Simulation summary

With rSCAN, we obtain for VWO5 in I4mm (remark: doubtful: it includes the strain energy of another functional's geometry) a formation energy from the elements of -2.26 eV per atom.